Calculated properties

Formula; Space group; Method; ΔE_mix vs. Pmn21 Li₂HgSiSe₄ and Pmn21 Ag₂HgSiSe₄ [meV atom⁻¹]
LiAg₃Hg₂Si₂Se₈; P1, No. 1; PBEsol; -0.612